{"compound": "bare Cu(100)", "system": "reaction NH3 → NH2* + H* (dissociative adsorption), 1.01 nm² cell", "method": "transition-state theory on rev-vdW-DF2//r²SCAN+rVV10", "remark": "r2SCAN+rVV10 missed its lab check on barriers", "log10 of the rate of crossing the barrier in s⁻¹ (from the gas at 1 Torr, per free site, 100 °C)": -5.4, "log10 of the rate of crossing the barrier in s⁻¹ (from the gas at 1 Torr, per free site, 200 °C)": -3.8, "log10 of the rate of crossing the barrier in s⁻¹ (from the gas at 1 Torr, per free site, 300 °C)": -2.7, "log10 of the rate of crossing the barrier in s⁻¹ (from the gas at 1 Torr, per free site, 400 °C)": -1.9, "log10 of the rate constant of crossing the barrier in s⁻¹ (from the adsorbed state, 100 °C)": -4.6, "log10 of the rate constant of crossing the barrier in s⁻¹ (from the adsorbed state, 200 °C)": -1.1}
{"compound": "4H-silicon carbide", "system": "Be substituting for Si, 4H polytype, charge -2, C3v symmetry, atom: the defect's Be, with 4 C as neighbours", "method": "r²SCAN", "single-atom (Einstein) wavenumber (stiffest axis, with all other atoms held) [cm-1]": 560, "single-atom (Einstein) wavenumber (middle axis, with all other atoms held) [cm-1]": 558, "single-atom (Einstein) wavenumber (softest axis, with all other atoms held) [cm-1]": 550}
{"compound": "HZO", "space_group": "Pc, no. 7", "system": "La-F pair (La_Zr–F_O), polar orthorhombic phase, Hf and Zr in alternate (001) planes, charge -1, spin 1/2, on the O site with 1 Hf and 2 Zr at a mean 2.11 Å, about C1 symmetry, nucleus: La with 7 O at 2.21 to 2.91 Å and 1 F at 2.45 Å, part of the defect, 4.02 Å from the atom with the most spin", "method": "PBEsol on HSE06 geometries", "remark": "hardly checked against measurements for such a metal; this charge is never the stable one; the isotropic part lacks core polarization", "isotropic ¹³⁹La hyperfine coupling a [MHz]": -0.32, "axial ¹³⁹La hyperfine coupling b (A∥ = a + 2b) [MHz]": 0.16}
{"compound": "addition channel of the gas-phase RuO4 + HF reaction leading to RuO3(OH)F", "method": "transition-state theory with Eckart tunneling on ωB97M-V//ωB97X-D3(BJ)", "remark": "not checked against measurements; may be far slower at low pressure", "log10 of the reaction probability per collision (100 °C, high-pressure limit)": -18.0, "log10 of the reaction probability per collision (200 °C, high-pressure limit)": -14.9, "log10 of the reaction probability per collision (300 °C, high-pressure limit)": -12.9, "log10 of the reaction probability per collision (400 °C, high-pressure limit)": -11.5}
{"compound": "α-Al2O3", "space_group": "R-3c", "system": "Mg on Al's site next to Si on Al's site, in its lowest form at each charge", "method": "HSEsol", "remark": "not checked against measurements", "relaxation volume (charge 0) [Å³]": 0.8, "slope of the formation energy with tensile biaxial strain in the (001) plane (charge 0) [meV/%]": -20, "slope of the formation energy with tensile strain under uniaxial stress along [100] (charge 0) [meV/%]": -7}
{"compound": "gaseous Mo(CO)2(CNMe)", "system": "name: dicarbonyl(methyl isocyanide)molybdenum", "method": "binary-encounter-Bethe (BEB) theory on G0W0 levels//ωB97X-D3(BJ)", "remark": "not checked against measurements", "total electron-impact ionization cross section at 8 eV [Å²]": 0.628, "total electron-impact ionization cross section at 10 eV [Å²]": 1.99, "total electron-impact ionization cross section at 12 eV [Å²]": 3.18, "total electron-impact ionization cross section at 15 eV [Å²]": 5.40, "total electron-impact ionization cross section at 20 eV [Å²]": 9.74, "total electron-impact ionization cross section at 30 eV [Å²]": 15.6}
{"compound": "monoclinic HfO2", "space_group": "P21/c", "system": "Nb on Hf's site next to interstitial F, in its lowest form at each charge", "method": "DD-r²SCAN", "remark": "not checked against measurements", "relaxation volume (charge 0) [Å³]": -0.4, "slope of the formation energy with tensile biaxial strain in the (001) plane (charge 0) [meV/%]": 104, "slope of the formation energy with tensile strain under uniaxial stress along [100] (charge 0) [meV/%]": 43}
{"compound": "N on O's site near the interface of amorphous Al2O3 on amorphous InGa3Zn2O8", "system": "6.3 Å into the amorphous InGa3Zn2O8 from interface 1, at a site bonded to 1 Ga + 2 In + 1 Zn", "method": "TASK", "remark": "one site in one model; a metastable level in HSE06; the glass itself may hold the carrier; includes a wider rearrangement of the stack; not converged with the cell's size; an unsure charge correction; its depth differs with its charge; the same calculation in HSE06 missed its lab check", "transition level above valence band of amorphous InGa3Zn2O8 (+3/+2) [eV]": 1.76}
{"compound": "Si(111) with every top Si atom bearing a single Cl", "system": "etch step (*Si)3SiCl + Br(g) → (*Si)2SiBrCl + *Si• (Br• breaking the Si-Si back bond), 1.15 nm² cell", "method": "RPBE//r²SCAN+rVV10", "remark": "r2SCAN+rVV10 missed its lab check on barriers; semilocal DFT tends to lower or remove radicals' barriers", "activation barrier (from the adsorbed state) [eV]": 1.48, "reverse barrier [eV]": 0.16}
{"compound": "magnesium oxide", "space_group": "Fm-3m, no. 225", "system": "vacancy-B pair (V_O–B_Mg), charge +3, atom: O with 1 B at 1.41 Å and 4 Mg at 2.18 to 2.26 Å, 1.4 Å from the defect", "method": "r²SCAN", "Bader charge of O (ground state) [e]": -1.67, "change in the Bader charge of O (from the perfect crystal) [e]": 0.00}
{"compound": "interstitially incorporated C close to where the Al2O3 film meets the 4H-SiC(0001) substrate", "system": "1.7 Å into the amorphous Al2O3 from interface 2, the C face, (000-1), of 4H-SiC against Al2O3, bonded to 1 Al + 2 O at charge 0, bonded to 2 Al + 1 O at charge -4", "method": "HSE", "remark": "one site in one model; a metastable level; includes a wider rearrangement of the stack; involves a charge that breaks a bond of the interface's own; the defect moves or rebonds away from this site; not converged with the cell's size; this method missed its lab check", "transition level above valence band of 4H-SiC (-3/-4) [eV]": 2.03, "transition level below conduction band of 4H-SiC (-3/-4) [eV]": 1.10, "transition level above valence band of amorphous Al2O3 (-3/-4) [eV]": 4.33, "transition level below conduction band of amorphous Al2O3 (-3/-4) [eV]": 1.11}
{"compound": "rhodium aluminide", "space_group": "Pm-3m, no. 221", "system": "vacancy-assisted Ge migration, on Rh's site, paired with a vacancy of Rh", "method": "RPBE on r²SCAN geometries", "remark": "not checked against measurements; an upper bound; activation energies built on it missed their lab check", "migration barrier (in all three dimensions) [eV]": 3.03, "top of the highest hop in which the guest moves (above the lowest guest-vacancy pair) [eV]": 0.92}